Within PBE, Al2Mn21B6 [#225] is found to have a net moment of 0.73 μB/atom.